crystal	system	functional	remark	result
anionic OH⁻ cleavage of the Si–O bond in Si(CH3)2–O of the cyclic organosilicate low-k model Si(CH3)2O(SiH2O)3, aqueous	3 additional explicit H₂O, etchant at 1 mol L⁻¹, associative reaction path	ωB97M-V/SMD//B3LYP-D4	this method missed its lab check	reactant complex (RC) electronic energy relative to infinitely separated reactants -33.3 kJ mol⁻¹; electronic energy of the first transition state (Si-O bond formation) relative to the separated reactants -3.3 kJ mol⁻¹; electronic energy of the intermediate (IM, adduct) relative to the separated-reactant asymptote -35.4 kJ mol⁻¹; ΔE(TS2, Si–O cleavage) relative to separated reactants -27.9 kJ mol⁻¹; electronic energy of the post-reaction complex with respect to the separated reactants -77.6 kJ mol⁻¹
the aqueous cleavage of the B-N bond of B(NH2)2-NHB(NH2)2 (a cluster model of boron nitride) by F⁻	3 further explicit waters, etchant at 1 mol/L, associative path	ωB97M-V/SMD//B3LYP-D4	this method missed its lab check	reactant complex (RC) electronic energy relative to infinitely separated reactants -44.0 kJ mol⁻¹; electronic energy of the first transition state (B-F bond formation) relative to the separated reactants 20.3 kJ mol⁻¹; electronic energy change from the separated reactants to the first intermediate (adduct) 3.3 kJ mol⁻¹; electronic energy of the second transition state (hydrogen transfer) with respect to the isolated reactants 39.2 kJ mol⁻¹; Eel(INT2, adduct) − Eel(separated reactants) 18.3 kJ mol⁻¹; TS3 electronic energy (B-N bond breaks, vs. free reactants) 52.3 kJ mol⁻¹
aqueous cleavage of the Ge-O bond of Ge(GeH3)3-OH (a cluster model of germanium) by OH⁻	3 additional explicit H₂O, etchant at 1 mol L⁻¹, associative reaction path	ωB97M-V/SMD//B3LYP-D4	this method missed its lab check	reactant complex (RC) electronic energy relative to infinitely separated reactants -54.0 kJ mol⁻¹; electronic energy of the intermediate (IM, adduct) relative to the separated-reactant asymptote -36.1 kJ mol⁻¹; electronic energy ΔEel of the second TS (H transfer with rupture of the Ge–O bond) referenced to the infinitely separated reactants -24.3 kJ mol⁻¹; electronic energy of the post-reaction complex with respect to the separated reactants -54.1 kJ mol⁻¹
Ge-Ge bond cleavage by HF in the germanium cluster model GeH2(GeH3)-GeH3 in water	extra explicit H2O: 2, etchant: 1 mol/L, pathway: direct, no adduct	ωB97M-V/SMD//B3LYP-D4	this method missed its lab check	reactant complex (RC) electronic energy relative to infinitely separated reactants -20.5 kJ mol⁻¹; electronic energy of the transition state relative to the separated reactants (Ge-F forms, Ge-Ge breaks and 3 H transfers) 124.7 kJ/mol; electronic energy of the post-reaction complex with respect to the separated reactants -13.9 kJ mol⁻¹